Calculated properties

Task: estimate the HSE06 result for LuNaS2 in R-3m, rhombohedral ((0001)-plane biaxial strain: -1.5%).
Answer: computed energy band gap 3.12 eV